First-principles data

| crystal | space group | case | theory | remark | result |
|---|---|---|---|---|---|
| monoclinic zirconia | P21/c | (V_{O} + Sr_{Zr}) complex, ground-state structure at each charge state q | DD-r²SCAN | the supercell may bias an open shell's anisotropy; not checked against measurements | gradient of formation energy against tensile biaxial strain, (001) plane, charge -1, p-type limit (E_F at VBM) -183 meV/%; slope of defect formation energy vs. tensile strain, uniaxial stress along [100], charge -1, Fermi level at the valence band edge -70 meV/% |
| beta-gallium oxide | C2/m | (Zr_{Ga} + Zn_{Ga}) complex, ground-state structure at each charge state q | DD-r²SCAN | the supercell may bias an open shell's anisotropy; not checked against measurements | gradient of formation energy against tensile biaxial strain, (001) plane, charge +1, p-type limit (E_F at VBM) -245 meV/%; slope of defect formation energy vs. tensile strain, uniaxial stress along [100], charge +1, Fermi level at the valence band edge -73 meV/% |
| cubic yttrium oxide | - | Ti_{Y}, ground-state structure at each charge state q | r2SCAN meta-GGA | the supercell may bias an open shell's anisotropy; not checked against measurements | gradient of formation energy against tensile biaxial strain, (001) plane, charge -1, p-type limit (E_F at VBM) 39 meV/%; strain derivative of the defect formation energy for uniaxial stress along [110] (tensile strain positive), charge state -1, E_F at the VBM, minimum over defect orientations 10 meV/%; strain coefficient of the formation energy (tension positive) for uniaxial loading along [110] with free lateral relaxation, most positive over orientations, charge -1, Fermi level at E_V 21 meV/% |
| corundum (alumina) | - | (Zr_{Al} + La_{Al}) complex, ground-state structure at each charge state q | r2SCAN meta-GGA | the supercell may bias an open shell's anisotropy; not checked against measurements | gradient of formation energy against tensile biaxial strain, (001) plane, charge -1, p-type limit (E_F at VBM) -1052 meV/%; strain derivative of the defect formation energy for uniaxial stress along [100] (tensile strain positive), charge state -1, E_F at the VBM, minimum over defect orientations -416 meV/%; strain coefficient of the formation energy (tension positive) for uniaxial loading along [100] with free lateral relaxation, most positive over orientations, charge -1, Fermi level at E_V -349 meV/% |